At the r2SCAN molecular dynamics level, a recoil event initiated on the silicon sublattice of Si3N4 (silicon nitride) (β-Si3N4 type, site 4-fold coordinated by N, 182-atom simulation cell at 0 K, initial velocity ≈3° from one atom-to-neighbor bond vector, 3° from head-on with a bonded atom and 90° from the c-axis, N lying 1.7 Å along the initial line of flight and 0.1 Å off it) shows a greatest kinetic energy of any other atom (after a recoil of 11.9 eV) of 5.8 eV, a greatest kinetic energy of any other atom (after a recoil of 14.3 eV) of 7.3 eV, a greatest kinetic energy of any other atom (after a recoil of 17.2 eV) of 9.1 eV, a greatest kinetic energy of any other atom (after a recoil of 20.6 eV) of 11.4 eV, a greatest kinetic energy of any other atom (after a recoil of 22.6 eV) of 12.8 eV and a greatest kinetic energy of any other atom (after a recoil of 24.8 eV) of 14.2 eV.